Calculated properties

RhSi growth on the Si-terminated (011) surface of MnP-type RhSi (lattice parameters b < a < c) by thermal ALD with (C5H5)Rh(C2H4)2 first and SiH3Cl second, doses: 10 Pa for 2 s then 100 Pa for 10 s, with 5 s purges / a mean-field microkinetic model on rev-vdW-DF2 (worse than guessing on published processes) (remark: this model missed its lab check; the model has no sink for the precursor's carbon, so any that stays limits growth; some by-products' volatility is assumed; no growth of RhSi, with solid SiC favoured; that may be false, as this functional puts deposition too far uphill) / net Rh growth per cycle (100 °C) 0.00 atoms/nm² / net Si growth per cycle (100 °C) 0.00 atoms/nm² / net Rh growth per cycle (200 °C) 0.00 atoms/nm² / net Si growth per cycle (200 °C) 0.00 atoms/nm²